DFT-r2SCAN predicts that Mg6ZnBi in Amm2 has an avg. Bader vol. (Mg) of 11.1 Å3, an avg. Bader vol. (Zn) of 40.5 Å3 and an avg. Bader vol. (Bi) of 49.8 Å3. DFT-r2SCAN gives Y3Mg3CuAuGa in P-6 an avg. Bader vol. (Y) of 17.7 Å3, an avg. Bader vol. (Mg) of 8.7 Å3, an avg. Bader vol. (Cu) of 41.2 Å3, an avg. Bader vol. (Au) of 40.8 Å3 and an avg. Bader vol. (Ga) of 38.9 Å3.